Simulation summary

When the (11-20) surface plane of LaYO3 (lanthanum yttrium oxide) (P-3m1) (7.5 Å film) is calculated with DFT-LDA, the mean distance to the closest neighbouring atom is 2.201 Å, the distance between the top and bottom atomic planes of the slab is 5.973 Å and the shortest interatomic distance is 2.086 Å.
When BeCdSn2P4 (beryllium cadmium tin phosphide) (I-4) is calculated with DFT (PBE), the cell volume per atom is 23.0 Å3/atom.
When Hf3TiN4 (hafnium titanium nitride) (Pm-3m) is calculated with PET-OMat-S (machine-learned potential), the cell volume per atom is 11.2 Å3/atom.
When Mg substituting for Li in NaLiNb2O6 (R3) (1 in 4) is calculated with DFT (PBEsol) (remark: doubtful), the M_tot per cell is 0.187 μ_B and the largest single-site spin moment (m_max) is 0.038 μ_B.
We ran DFT (PBEsol) on NaAgO2 (sodium silver oxide) (C2/m) and found that its cell volume per atom is 13.0 Å3/atom.
When Si_Ga (site 1 of 3) in InGa3S4 (indium gallium sulfide) (P3m1) (1 in 12) is calculated with r2SCAN0, the theoretical energy gap between occupied and unoccupied states is 0.000 eV.
When the (100) surface plane of O2Ti(B) (C2/m) (17.3 Å film) is calculated with PBEsol+U (remark: doubtful: it includes the strain energy of another functional's geometry), the surface energy per unit area is 0.93 J m⁻². Measurements on TiO2 (rutile, P42/mnm) find a mean surface energy of 2.2 J/m² (calorimetry).
When the (101) surface plane of BaCr2As2 (barium chromium arsenide) (I4/mmm) (11.5 Å film) is calculated with DFT (PBEsol) (remark: not the ground state), the mean distance to the closest neighbouring atom is 2.575 Å and the shortest interatomic distance is 2.380 Å.